Computed values

Compound & System & Theory & Remark & Transition-state energy relative to the adsorbed state [eV] & Transition-state energy relative to the separated reactants [eV] \\
\hline
amorphous SiO2 with 4.1 OH per nm² & reaction O-H* + SnCl4 → O-SnCl3* + HCl, 1.45 nm² cell & rev-vdW-DF2//r2SCAN+rVV10 & r2SCAN+rVV10 missed its lab check on barriers; a lower path may exist; one patch of a glass that a learned potential made; the slab has a lower form & 0.76 & 0.15 \\